Calculated properties

| Compound | Symmetry | Case | Functional | Remark | Result |
|---|---|---|---|---|---|
| β-Ga2O3 | C2/m, No. 12 | complex formed by a gallium vacancy and a sulfur-on-oxygen substitution, 4 O around the Ga site (mean 1.84 Å) and 3 Ga around the O site (mean 1.91 Å), M = 1 μ_B for charge -2, 0 μ_B for charge -3 | DFT-HSE06 | one charge is never the lowest (negative U) | configuration coordinate displacement ΔQ for the -2/-3 transition 2.55 amu^½ Å; peak atomic displacement for the -2/-3 charge-state pair 0.23 Å |
| interstitially incorporated H close to where the SiO2 film meets the 4H-SiC(11-20) substrate | - | 4.3 Å into the amorphous SiO2 from interface 1, bonded to 1 O at charge +1, bonded to 1 Si at charge -1, Fermi level at the VBM of 4H-SiC, against H2 molecules | DFT-r2SCAN | one site in one model; its rebonding leaves an atom further out short of a bond; the H stays a proton, with its electrons on the stack's own atoms; not checked against measurements | formation energy of the 0 charge state 1.85 eV |
| amorphous SiO_x (x = 1.5) in a supercell of composition Si44O66 | - | one N2 molecule, at one cell's bottleneck, in a ring of 6 Si and 6 O atoms, centred 2.18 Å from the nearest atom of the undisturbed glass, closest contact N to O 2.58 Å | transition-state theory on r2SCAN+rVV10 | not checked against measurements; the glass is a bond-switching model; uncertain by an order of magnitude or more; a real film may be far more permeable | common logarithm of that cell's permeation coefficient in mol/(m s Pa) for a dilute gas at 25 °C -32.1; common logarithm of that cell's permeation coefficient in mol/(m s Pa) for a dilute gas at 200 °C -25.9; common logarithm of that cell's permeation coefficient in mol/(m s Pa) for a dilute gas at 400 °C -22.7; common logarithm of that cell's permeation coefficient in mol/(m s Pa) for a dilute gas at 900 °C -19.4 |
| surface-hydroxylated α-Al2O3(0001) with bridge-bonded OH at an areal density of 15.3 nm⁻² | - | band of the skeletal bend at C bonded to O and Ru (mixed with the skeletal bend at Ru bonded to six C and O; the higher in wavenumber of 2 such; one mode per cell) at the reacting site after the step Ru(chd)(CO)3 → Ru(chd)(CO)2* + CO (chd = 1,3-cyclohexadiene), cell area 1.4 nm² | rev-vdW-DF2 | not checked against measurements; the product may have lower forms; less sure, as it couples to atoms that were held | out-of-plane IR intensity per cell 0.1 km/mol |
| amorphous Ga-Zn-O with Ga:Zn = 1:1 | - | nearest metal to an H on metal at an O vacancy holding one H (charge +1) | r2SCAN ΔSCF | not checked against measurements; a learned potential made the glass; without the cell's charged background, about 0.2 eV higher per unit of positive charge; some sites include a lasting rearrangement of the glass | site-averaged Zn 2p CLS (10 Zn sites, site BE minus mean Zn BE in the defect-free film) 0.32 eV; lowest Zn 2p binding energy shift among 10 Zn sites with respect to the Zn average in the defect-free film -0.01 eV; Zn 2p core-level binding energy shift relative to the Zn average in the defect-free film (maximum over 10 sites where the atom is Zn) 0.68 eV |
| Ti-doped 3C-SiC (F-43m) with 3.12% of the Si sites substituted (1.5×10²¹ cm⁻³) | - | neutral dopants on a regular lattice, r2SCAN cell of the dopant-free crystal | DFT-r2SCAN | not checked against measurements | direction-averaged linear strain of the lattice at zero stress 0.275 %; dopant lattice expansion coefficient β = (Δa/a)/N 1.82 Å3; calculated lattice-strain contribution to the doping-induced band gap change 0.005 eV |
| aqueous cleavage of the Si-O bond of Si(OH)2-O in the ring Si(OH)2O(SiH2O)3 (a cluster model of SiO2) by two HF | - | 3 additional explicit water molecules, 1 M preassociated etchant, associative pathway | r2SCAN-D4/SMD//B3LYP-D4 | this method missed its lab check; in ωB97M-V/SMD it lies below a neighboring minimum, so is no barrier from that side | Gibbs free energy change from the isolated reactants to the second transition state (hydrogen transfer) at 25 °C 22.5 kJ/mol |
| reaction Ru(EtCp)(dmpd)* → Ru(CH3C(CH)CHC(CH2)CH3)(EtCp)* + H* on Ru(10-15) precovered with 1.2 dmpd per nm² | - | 1.69 nm² cell, dmpd: 2,4-dimethylpentadienyl | harmonic transition-state theory on RPBE//rev-vdW-DF2 | may be too fast, as any rise to the separated fragments isn't counted; the reactant is unbound in this method, so this means little | log10 of the forward rate constant in s⁻¹ at 200 °C 12.5; log10 of the forward rate constant in s⁻¹ at 300 °C 12.7; log10 of the forward rate constant in s⁻¹ at 400 °C 12.9 |